According to SevenNet-0 (machine-learned potential), Ti2Ta3 (R-3m) has a bulk modulus of 150 GPa.
At the DFT-r2SCAN level, AgAlSe2 (silver aluminum selenide) (P-4m2) shows a density of 4.943 g/cm³, a mean distance to the nearest neighbour of 2.473 Å, a lattice constant a of 3.940 Å, a lattice constant c of 6.335 Å and a shortest distance from Ag to another atom of 2.650 Å. Experimentally, AgAlSe2 (chalcopyrite, I-42d) has a density of 5.07 g/cm³ (X-ray).
At the PET-MAD-S 1.6 (machine-learned potential) level, Mg2LiGaS4 (I-42m) shows a formation energy of -1.44 eV per atom.
According to DFT-r2SCAN, Be3MgS2Se2 (R3m) (remark: without LO-TO splitting) has a highest zone-center phonon frequency of 618 cm⁻¹.
At the SevenNet-l3i5 (machine-learned potential) level, Pb4ZnCuO6 (C2/m) (on the lattice of Ba4ZnCuO6) shows a lowest optical phonon at the zone centre (negative if imaginary) of -182.5 cm⁻¹.
According to PET-OMAD-S (machine-learned potential), CaMgPd2Si2 (P-3m1) (remark: without LO-TO splitting) has a highest zone-center phonon frequency of 323 cm⁻¹.
According to DFT-r2SCAN, In2AlGaSe4 (P1) ((001) biaxial strain, ε = +1.6%) has a volume of 28.5 Å³ per atom.
According to WC, MgHgTe2 (P3m1) (at a pressure of 4 GPa) has a volume of 31.2 Å³ per atom.